Q: What does HSE06 hybrid DFT give for interstitial Ag (Ag(i)) in monoclinic hafnium oxide (charge 0, spin 1/2, about C1 symmetry, nucleus: Hf with 7 O at 2.09 to 2.32 Å and 1 Ag at 2.57 Å, 2.57 Å from the atom with the most spin) (remark: hardly checked against measurements for such a metal; this charge is never the stable one; the orbital term is left out, and may be large; the isotropic part lacks core polarization)?
A: The A_iso(¹⁷⁷Hf) is 12.0 MHz and the axial part (A∥ − A_iso)/2 of the ¹⁷⁷Hf hyperfine tensor is 6.99 MHz.